| Compound | Symmetry | System | Theory | Principal component of A(¹⁴N) with the smallest absolute value [MHz] | Intermediate-magnitude principal value of the ¹⁴N hyperfine tensor [MHz] | Principal ¹⁴N hyperfine coupling constant of largest magnitude [MHz] | Core polarisation term of the ¹⁴N isotropic HFCC [MHz] |
|---|---|---|---|---|---|---|---|
| wurtzite AlN | P63mc | Hf on Al's site next to Hf on Al's site, charge +1, spin 1/2, about Cs symmetry, nucleus: N with 2 Al at 1.85 to 1.87 Å and 2 Hf at 2.05 Å, 2.05 Å from the atom with the most spin | HSE06 hybrid DFT | -1.71 | -1.73 | 5.91 | -1.43 |